Computed values

A neutral native germanium interstitial in Sn₃Ge₈C₃ (space group Cm) (calculated in a cell of 42 atoms) was studied in DFT (LDA), where its density of states within about 0.4 eV of the Fermi energy equals 0.186 states/eV per atom. Within DFT (LDA), phosphorus incorporated on the selenium sublattice (site 3 of 3) in MoZrSe₃Te (space group P3m1) (1-in-12 replacement) is found to have a density of states within about 0.4 eV of the Fermi energy of 0.393 states/eV per atom.